Calculated properties

Within PBE0-D3(BJ)/SMD//B3LYP-D4, the aqueous cleavage of the Si-O bond of Si(OH)2(O⁻)-OSiH3 (a cluster model of SiO2 in an alkali) by F⁻ (3 further explicit waters, etchant at 1 mol/L, associative path) (remark: this method missed its lab check; the change with temperature is unreliable; continuum solvation is poor at so high a charge) is found to have a per-bond log10 TST rate (rate in s⁻¹) for 1 M etchant at T = 80 °C of 2.3. the breaking of the Ge-Si bond in a cluster model of SiGe, GeH2(OH)-SiH3, on reaction with HF in the aqueous phase (3 further explicit waters, etchant at 1 mol/L, direct path with no adduct) was studied in DLPNO-CCSD(T)/CBS//B3LYP-D4 plus ωB97M-V/SMD solvation (remark: this method missed its lab check; the change with temperature is unreliable; ωB97M-V's barriers for Ge and SiGe are far above those from measured etch rates), where its per-bond log10 TST rate (rate in s⁻¹) for 1 M etchant at T = 80 °C equals -13.3. the Al(OH)2(H2O)-OSi(OH)3 + HF2⁻ reaction in water (Al–O bond breaking, Al silicate cluster model) (3 further explicit waters, etchant at 1 mol/L, a path on which the metal first binds the new group) was studied in DLPNO-CCSD(T)/CBS//B3LYP-D4 plus ωB97M-V/SMD solvation (remark: this method missed its lab check; the change with temperature is unreliable; the metal has fewer neighbors than in many solids, so may react far more easily than its film; the metal may hold too few waters; ωB97M-V's barriers on metals are below measured ones; forms with a further bridge, which can be much lower, were left out), where its per-bond log10 TST rate (rate in s⁻¹) for 1 M etchant at T = 80 °C equals 2.3. Within r²SCAN-D4/SMD//B3LYP-D4, the aqueous oxidation of the Ge-Si bond of Ge(OSiH3)2(SiH3)-SiH3 (a cluster model of SiGe under its native oxide) by peracetic acid (3 further explicit waters, etchant at 1 mol/L, multistep oxidation) (remark: this method missed its lab check; the change with temperature is unreliable; ωB97M-V's barriers for Ge and SiGe are far above those from measured etch rates) is found to have a per-bond log10 TST rate (rate in s⁻¹) for 1 M etchant at T = 80 °C of 0.3. Si–Si bond cleavage in the SiGe cluster model SiH(GeH3)(SiH3)-SiH3 by F⁻ in aqueous solution (3 further explicit waters, etchant at 1 mol/L, associative path) was studied in r²SCAN-D4/SMD//B3LYP-D4 (remark: this method missed its lab check; the change with temperature is unreliable), where its per-bond log10 TST rate (rate in s⁻¹) for 1 M etchant at T = 80 °C equals -5.2. Within LC-ωPBE-D3(BJ)/SMD//B3LYP-D4, the aqueous cleavage of the Si-O bond of SiH(OSiH3)2-OSiH3 (a cluster model of hydrogen silsesquioxane) by HF with H3O⁺ (3 further explicit waters, etchant at 1 mol/L, its parts already together, associative path) (remark: this method missed its lab check; the change with temperature is unreliable) is found to have a log10(k_Eyring/s⁻¹) per bond at 80 °C with 1 mol/L pre-associated etchant of -0.4. the aqueous cleavage of the Si-Si bond of SiH(SiH3)2-SiH3 (a cluster model of silicon) by H3PO4 (3 further explicit waters, etchant at 1 mol/L, direct path with no adduct) was studied in PBE0-D3(BJ)/SMD//B3LYP-D4 (remark: this method missed its lab check; the change with temperature is unreliable), where its per-bond log10 TST rate (rate in s⁻¹) for 1 M etchant at T = 80 °C equals -10.5 and its per-bond log10 TST rate (rate in s⁻¹) for 1 M etchant at T = 160 °C equals -8.1. the aqueous cleavage of the Si-N bond of Si(CH2SiH3)(OH)2-NHSiH3 (a cluster model of SiCN) by HF (3 further explicit waters, etchant at 1 mol/L, associative path) was studied in ωB97M-V/C-PCM//B3LYP-D4 (remark: this method missed its lab check; the change with temperature is unreliable; ωB97M-V's Si-N barriers are far below those from measured etch rates), where its per-bond log10 TST rate (rate in s⁻¹) for 1 M etchant at T = 80 °C equals 2.5. Within PBE0-D3(BJ)/SMD//B3LYP-D4, the breaking of the silicon–oxygen bond of Si(OH)3–OB(OH)2, a molecular model of borosilicate glass, by HF together with the H3O⁺ ion in water (3 further explicit waters, etchant at 1 mol/L, its parts already together, associative path) (remark: this method missed its lab check; the change with temperature is unreliable) is found to have a log10(k_Eyring/s⁻¹) per bond at 80 °C with 1 mol/L pre-associated etchant of 2.7. Within LC-ωPBE-D3(BJ)/SMD//B3LYP-D4, the aqueous oxidation of the Si-Si bond of SiH2(OH)-Si(GeH3)3 (a cluster model of SiGe) by peracetic acid (3 further explicit waters, etchant at 1 mol/L, multistep oxidation) (remark: this method missed its lab check; the change with temperature is unreliable) is found to have a per-bond log10 TST rate (rate in s⁻¹) for 1 M etchant at T = 80 °C of -3.2. the aqueous cleavage of the In-O bond of In(OH)2(H2O)-OGa(OH)2(H2O) (a cluster model of an oxide of In, Ga, Zn or Sn, such as IGZO or ITO) by HCl (3 further explicit waters, etchant at 1 mol/L, its parts already together, a path on which the metal first binds the new group) was studied in ωB97M-V/C-PCM//B3LYP-D4 (remark: this method missed its lab check; the change with temperature is unreliable; the metal has fewer neighbors than in many solids, so may react far more easily than its film; the metal may hold too few waters; ωB97M-V's barriers on metals are below measured ones; forms with a further bridge, which can be much lower, were left out), where its log10(k_Eyring/s⁻¹) per bond at 80 °C with 1 mol/L pre-associated etchant equals 5.9. the breaking of the Si-N bond in a cluster model of SiBN, Si(NH2)3-NHBH2, on reaction with HF in the aqueous phase (3 further explicit waters, etchant at 1 mol/L, associative path) was studied in LC-ωPBE-D3(BJ)/SMD//B3LYP-D4 (remark: this method missed its lab check; the change with temperature is unreliable; probably overstates the barrier, as another protonated group would leave first; ωB97M-V's Si-N barriers are far below those from measured etch rates), where its per-bond log10 TST rate (rate in s⁻¹) for 1 M etchant at T = 80 °C equals -1.5. Within PBE0-D3(BJ)/SMD//B3LYP-D4, peracetic acid (PAA) oxidation of the Si–Si bond of the Si model cluster SiH(OH)2–SiH3 in aqueous solution (3 further explicit waters, etchant at 1 mol/L, multistep oxidation) (remark: this method missed its lab check; the change with temperature is unreliable) is found to have a per-bond log10 TST rate (rate in s⁻¹) for 1 M etchant at T = 80 °C of 1.7. Within PBE0-D3(BJ)/SMD//B3LYP-D4, the Si-C hydrolysis step in acidic wet etching of low-k OSG (modeled by the Si(CH3)2(OH)-CH3 cluster) with aqueous H3O⁺ (3 further explicit waters, etchant at 1 mol/L, dissociative path) (remark: this method missed its lab check; the change with temperature is unreliable; probably too high, as the hydronium must stay beside the bond) is found to have a per-bond log10 TST rate (rate in s⁻¹) for 1 M etchant at T = 80 °C of -11.0 and a per-bond log10 TST rate (rate in s⁻¹) for 1 M etchant at T = 160 °C of -8.3. Within ωB97M-V/C-PCM//B3LYP-D4, H2SO4-mediated Si–O bond hydrolysis in Si(OH)2F–OSi(OH)3 (SiO2 cluster model) in water (3 further explicit waters, etchant at 1 mol/L, its parts already together, associative path) (remark: this method missed its lab check; the change with temperature is unreliable) is found to have a log10(k_Eyring/s⁻¹) per bond at 80 °C with 1 mol/L pre-associated etchant of 1.2 and a log10(k_Eyring/s⁻¹) per bond at 160 °C with 1 mol/L pre-associated etchant of 1.1. HF-induced scission of the Ge–O linkage of GeH3-OH in the aqueous phase (3 further explicit waters, etchant at 1 mol/L, associative path) was studied in DLPNO-CCSD(T)/CBS//B3LYP-D4 plus ωB97M-V/SMD solvation (remark: this method missed its lab check; the change with temperature is unreliable), where its per-bond log10 TST rate (rate in s⁻¹) for 1 M etchant at T = 80 °C equals -0.9. the aqueous cleavage of the Ga-O bond of Ga(OH)2(H2O)-OZn(OH)(H2O)2 (a cluster model of an oxide of In, Ga, Zn or Sn, such as IGZO or ITO) by oxalic acid (3 further explicit waters, etchant at 1 mol/L, a path on which the metal first binds the new group) was studied in LC-ωPBE-D3(BJ)/SMD//B3LYP-D4 (remark: this method missed its lab check; the change with temperature is unreliable; rough, as its top isn't a saddle; the metal has fewer neighbors than in many solids, so may react far more easily than its film; the metal may hold too few waters; ωB97M-V's barriers on metals are below measured ones; forms with a further bridge, which can be much lower, were left out), where its per-bond log10 TST rate (rate in s⁻¹) for 1 M etchant at T = 80 °C equals 6.8. Within ωB97M-V/C-PCM//B3LYP-D4, the Ge–Si bond-breaking reaction of the SiGe model cluster GeH2(SiH3)-SiH3 with HO2⁻ (O–O bond retained) in water (3 further explicit waters, etchant at 1 mol/L, direct path with no adduct) (remark: this method missed its lab check; the change with temperature is unreliable; rough, as its top isn't a saddle; ωB97M-V's barriers for Ge and SiGe are far above those from measured etch rates) is found to have a per-bond log10 TST rate (rate in s⁻¹) for 1 M etchant at T = 80 °C of -5.0. the aqueous reaction of water with Si(NH2)3-NHSiH3 (a model cluster for silicon nitride) that breaks the Si–N bond with the help of H2PO4⁻ (3 further explicit waters, etchant at 1 mol/L, associative path) was studied in LC-ωPBE-D3(BJ)/SMD//B3LYP-D4 (remark: this method missed its lab check; the change with temperature is unreliable; another path, with a much lower barrier, may be taken instead; ωB97M-V's Si-N barriers are far below those from measured etch rates), where its per-bond log10 TST rate (rate in s⁻¹) for 1 M etchant at T = 80 °C equals 7.2 and its per-bond log10 TST rate (rate in s⁻¹) for 1 M etchant at T = 160 °C equals 6.5. Within PBE0-D3(BJ)/SMD//B3LYP-D4, the aqueous cleavage of the Si-Si bond of Si(OH)3-SiH3 (a cluster model of silicon) by HF with H3O⁺ (3 further explicit waters, etchant at 1 mol/L, its parts already together, associative path) (remark: this method missed its lab check; the change with temperature is unreliable) is found to have a log10(k_Eyring/s⁻¹) per bond at 80 °C with 1 mol/L pre-associated etchant of -3.5. Within ωB97M-V/C-PCM//B3LYP-D4, the aqueous cleavage of the Ge-O bond of Ge(OGeH3)(OH)2-OGeH3 (a cluster model of GeO2) by water (3 further explicit waters, in pure water, associative path) (remark: this method missed its lab check; the change with temperature is unreliable) is found to have a base-10 logarithm of the per-bond Eyring rate (s⁻¹) in neat water at 80 °C of 1.3 and a base-10 logarithm of the per-bond Eyring rate (s⁻¹) in neat water at 160 °C of 1.5. the aqueous cleavage of the Si-O bond of Si(OH)2-O in the ring Si(OH)2O(Si(OH)2O)2 (a cluster model of strained SiO2) by water (3 further explicit waters, in pure water, associative path) was studied in ωB97M-V/C-PCM//B3LYP-D4 (remark: this method missed its lab check; the change with temperature is unreliable), where its base-10 logarithm of the per-bond Eyring rate (s⁻¹) in neat water at 80 °C equals -1.9 and its base-10 logarithm of the per-bond Eyring rate (s⁻¹) in neat water at 160 °C equals -1.1. Si-H bond oxidation by H2O2 in aqueous solution (Si cluster model Si(SiH3)2(OH)-H) (3 further explicit waters, etchant at 1 mol/L, multistep oxidation) was studied in PBE0-D3(BJ)/SMD//B3LYP-D4 (remark: this method missed its lab check; the change with temperature is unreliable), where its per-bond log10 TST rate (rate in s⁻¹) for 1 M etchant at T = 80 °C equals -5.0. the aqueous cleavage of the Si-N bond of Si(NHSiH3)2(NH2)-NH2 (a cluster model of silicon nitride) by acid hydrolysis with H3O⁺ (3 further explicit waters, etchant at 1 mol/L, associative path) was studied in DLPNO-CCSD(T)/CBS//B3LYP-D4 plus ωB97M-V/SMD solvation (remark: this method missed its lab check; the change with temperature is unreliable; the vibrations don't confirm a saddle; ωB97M-V's Si-N barriers are far below those from measured etch rates), where its per-bond log10 TST rate (rate in s⁻¹) for 1 M etchant at T = 80 °C equals 9.2 and its per-bond log10 TST rate (rate in s⁻¹) for 1 M etchant at T = 160 °C equals 8.2. Within r²SCAN-D4/SMD//B3LYP-D4, the aqueous cleavage of the Si-O bond of Si(OH)3-OAs(OH)2 (a cluster model of arsenic-doped oxide) by water (helped by H3PO4) (3 further explicit waters, etchant at 1 mol/L, associative path) (remark: this method missed its lab check; the change with temperature is unreliable) is found to have a per-bond log10 TST rate (rate in s⁻¹) for 1 M etchant at T = 80 °C of 1.8 and a per-bond log10 TST rate (rate in s⁻¹) for 1 M etchant at T = 160 °C of 1.7. the wet-chemical oxidation of the Si-H bond in a Si(SiH3)3-H cluster representing silicon by aqueous ClO⁻ (3 further explicit waters, etchant at 1 mol/L, multistep oxidation) was studied in PBE0-D3(BJ)/SMD//B3LYP-D4 (remark: this method missed its lab check; the change with temperature is unreliable), where its per-bond log10 TST rate (rate in s⁻¹) for 1 M etchant at T = 80 °C equals -0.2. the aqueous cleavage of the Ge-O bond of Ge(OH)3-OSiH3 (a cluster model of SiGe's oxide) by F⁻ (3 further explicit waters, etchant at 1 mol/L, associative path) was studied in LC-ωPBE-D3(BJ)/SMD//B3LYP-D4 (remark: this method missed its lab check; the change with temperature is unreliable), where its per-bond log10 TST rate (rate in s⁻¹) for 1 M etchant at T = 80 °C equals 1.6. Within r²SCAN-D4/SMD//B3LYP-D4, the aqueous cleavage of the Si-O bond of Si(OSiH3)F2-OSiH3 (a cluster model of SiO2) by water (helped by HF) (3 further explicit waters, etchant at 1 mol/L, associative path) (remark: this method missed its lab check; the change with temperature is unreliable) is found to have a per-bond log10 TST rate (rate in s⁻¹) for 1 M etchant at T = 80 °C of 3.4. Ge–H bond oxidation in Ge(GeH3)(OH)2-H (Ge cluster model) by aqueous HO2⁻ (3 further explicit waters, etchant at 1 mol/L, multistep oxidation) was studied in PBE0-D3(BJ)/SMD//B3LYP-D4 (remark: this method missed its lab check; the change with temperature is unreliable; ωB97M-V's barriers for Ge and SiGe are far above those from measured etch rates), where its per-bond log10 TST rate (rate in s⁻¹) for 1 M etchant at T = 80 °C equals -2.1. peracetic acid (PAA) oxidation of the Si–Si bond of the Si model cluster Si(SiH3)2F–SiH3 in aqueous solution (3 further explicit waters, etchant at 1 mol/L, multistep oxidation) was studied in ωB97M-V/C-PCM//B3LYP-D4 (remark: this method missed its lab check; the change with temperature is unreliable), where its per-bond log10 TST rate (rate in s⁻¹) for 1 M etchant at T = 80 °C equals -2.8. H2SO4-mediated Si–N bond cleavage in the Si(NH2)2(OH)-NHSiH3 cluster model of SiN_x in water (3 further explicit waters, etchant at 1 mol/L, its parts already together, associative path) was studied in PBE0-D3(BJ)/SMD//B3LYP-D4 (remark: this method missed its lab check; the change with temperature is unreliable; probably overstates the barrier, as another protonated group would leave first; ωB97M-V's Si-N barriers are far below those from measured etch rates), where its log10(k_Eyring/s⁻¹) per bond at 80 °C with 1 mol/L pre-associated etchant equals 6.7 and its log10(k_Eyring/s⁻¹) per bond at 160 °C with 1 mol/L pre-associated etchant equals 7.7. Within r²SCAN-D4/SMD//B3LYP-D4, the aqueous cleavage of the Zr-O bond of Zr(OH)3-OZr(OH)3 (a cluster model of ZrO2) by H2PO4⁻ (3 further explicit waters, etchant at 1 mol/L, a path on which the metal first binds the new group) (remark: this method missed its lab check; the change with temperature is unreliable; the metal has fewer neighbors than in many solids, so may react far more easily than its film; the metal may hold too few waters; ωB97M-V's barriers on metals are below measured ones; forms with a further bridge, which can be much lower, were left out) is found to have a per-bond log10 TST rate (rate in s⁻¹) for 1 M etchant at T = 80 °C of 6.3 and a per-bond log10 TST rate (rate in s⁻¹) for 1 M etchant at T = 160 °C of 7.4.